Calculated properties

the reaction 4/3 Al(N(CH3)2)3(g) + 1/2 [RhCl(CO)2]2(g) → RhAl(s) + 1/3 AlCl3(g) + 4 CH3NCH2(g) + 2 CO(g) + 2 H2(g) was studied in RPBE//rev-vdW-DF2 (remark: this method missed its lab check, putting depositions too far uphill), where its electronic energy of reaction equals 3.24 eV, its free energy of reaction, ΔG_r, at 200 °C and a partial pressure of 1 bar for each gas equals -2.15 eV, its free energy of reaction, ΔG_r, at 300 °C and a partial pressure of 1 bar for each gas equals -3.10 eV and its free energy of reaction, ΔG_r, at 400 °C and a partial pressure of 1 bar for each gas equals -4.05 eV.

the reaction MoCp(CO)2(NO)(g) + 3/4 chd(g) → Mo(s) + 3/4 C6H6(g) + CpH(g) + 3/2 CO2(g) + 1/2 HCN(g) + 1/4 N2(g) (chd: 1,3-cyclohexadiene) was studied in RPBE//rev-vdW-DF2 (remark: this method missed its lab check, putting depositions too far uphill), where its electronic energy of reaction equals -1.16 eV, its free energy of reaction, ΔG_r, at 200 °C and a partial pressure of 1 bar for each gas equals -2.65 eV, its free energy of reaction, ΔG_r, at 300 °C and a partial pressure of 1 bar for each gas equals -2.93 eV and its free energy of reaction, ΔG_r, at 400 °C and a partial pressure of 1 bar for each gas equals -3.22 eV.

Within optB88-vdW//rev-vdW-DF2, the reaction 13/5 Al(CH3CH(CH2)CH3)3(g) + Ni(CH2CHCH2)Cp(g) → NiAl(s) + 8/5 AlCp(g) + 39/5 CH3C(CH2)CH3(g) + 49/10 H2(g) (remark: this method missed its lab check, putting depositions too far uphill) is found to have an electronic energy of reaction of 5.22 eV, a free energy of reaction, ΔG_r, at 200 °C and a partial pressure of 1 bar for each gas of -3.47 eV, a free energy of reaction, ΔG_r, at 300 °C and a partial pressure of 1 bar for each gas of -5.00 eV and a free energy of reaction, ΔG_r, at 400 °C and a partial pressure of 1 bar for each gas of -6.53 eV.

the reaction 3 Ir(C2H4)2Cp(g) + 1/2 Si2Cl6(g) + 3 H2(g) → Ir3Si(s) + 3 CpH(g) + 6 C2H4(g) + 3 HCl(g) was studied in rev-vdW-DF2 (remark: this method missed its lab check, putting depositions too far uphill), where its electronic energy of reaction equals 0.49 eV, its free energy of reaction, ΔG_r, at 200 °C and a partial pressure of 1 bar for each gas equals -4.02 eV, its free energy of reaction, ΔG_r, at 300 °C and a partial pressure of 1 bar for each gas equals -4.93 eV and its free energy of reaction, ΔG_r, at 400 °C and a partial pressure of 1 bar for each gas equals -5.81 eV.